Simulation summary

the (010) NaSnF2Br surface in P2_1/m (d_slab = 8.1 Å) was studied in GGA-PBEsol, where its ionization potential equals 5.64 eV.
Within r2SCAN meta-GGA, the (110) NaCoF3 surface in Cmcm (d_slab = 5.7 Å) is found to have an ionization potential of 4.87 eV.
Within DFT-LDA, the (10-10) PdTl2F6 surface in P-3m1 (d_slab = 10.2 Å) is found to have an ionization potential of 6.72 eV.
the (010) InGaPSb surface in Cm (d_slab = 6.3 Å) was studied in r2SCAN meta-GGA, where its ionization potential equals 5.16 eV.